First-principles data

Compound; Method; Remark; Result
B2O3-SiO2 glass (49.6 mol% SiO2, balance B2O3); r²SCAN with HSE06's shift; a learned potential made the glass; "calculated Tauc gap 8.18 eV; refractive index at 633 nm 1.445"
amorphous Sb50S50; r²SCAN with HSE06's shift; "a learned potential made the glass; this method failed a lab check: Tauc gap, between like materials"; calculated Tauc gap 1.14 eV
Ge34S30Te23Sb13 glass; r²SCAN with HSE06's shift; "a learned potential made the glass; this method failed a lab check: Tauc gap, between like materials"; calculated Tauc gap 0.724 eV
Al2O3-ZrO2-BaO glass (37.9 mol% Al2O3 and 15.2 mol% BaO, balance ZrO2); r²SCAN with HSE06's shift; a learned potential made the glass; "calculated Tauc gap 5.52 eV; refractive index at 633 nm 1.856"
Al2O3-TiO2 glass (33.3 mol% Al2O3, balance TiO2); r²SCAN with HSE06's shift; a learned potential made the glass; "calculated Tauc gap 4.13 eV; refractive index at 633 nm 2.106"
TiO2-WO3-Nb2O5 glass (23.4 mol% WO3 and 6.4 mol% Nb2O5, balance TiO2); r²SCAN with HSE06's shift; a learned potential made the glass; "calculated Tauc gap 3.99 eV; refractive index at 633 nm 2.274"
SiO2/Ta2O5-doped HfO2 glass (5.2 mol% SiO2 and 3.6 mol% Ta2O5); r²SCAN with HSE06's shift; a learned potential made the glass; "calculated Tauc gap 5.21 eV; refractive index at 633 nm 2.086"
Ta2O5-HfO2 glass (47.1 mol% Ta2O5, balance HfO2); r²SCAN with HSE06's shift; a learned potential made the glass; "calculated Tauc gap 4.79 eV; refractive index at 633 nm 2.056"
Si0.62Mg0.17B0.11Al0.1O1.25N0.31 glass; r²SCAN with HSE06's shift; a learned potential made the glass; "calculated Tauc gap 5.68 eV; refractive index at 633 nm 1.618"
Se59Te20Ge13Sb8 glass; r²SCAN with HSE06's shift; "a learned potential made the glass; this method failed a lab check: Tauc gap, between like materials"; calculated Tauc gap 1.24 eV
amorphous Ti78Nb22 oxide; r²SCAN with HSE06's shift; a learned potential made the glass; "calculated Tauc gap 3.94 eV; refractive index at 633 nm 2.418"
ZrO2-TiO2-HfO2 glass (30 mol% TiO2 and 28 mol% HfO2, balance ZrO2); r²SCAN with HSE06's shift; a learned potential made the glass; "calculated Tauc gap 4.35 eV; refractive index at 633 nm 2.212"
amorphous Ge27Se56Te17; r²SCAN with HSE06's shift; "a learned potential made the glass; this method failed a lab check: Tauc gap, between like materials"; calculated Tauc gap 1.36 eV
Zr0.78Hf0.22O2 glass; r²SCAN with HSE06's shift; a learned potential made the glass; "calculated Tauc gap 4.97 eV; refractive index at 633 nm 2.224"
Ta2O5-Al2O3-TiO2 glass (31.6 mol% Al2O3 and 24.6 mol% TiO2, balance Ta2O5); r²SCAN with HSE06's shift; a learned potential made the glass; "calculated Tauc gap 4.56 eV; refractive index at 633 nm 2.000"
Ta2O5-GeO2 glass (37.4 mol% GeO2, balance Ta2O5); r²SCAN with HSE06's shift; a learned potential made the glass; "calculated Tauc gap 4.72 eV; refractive index at 633 nm 2.016"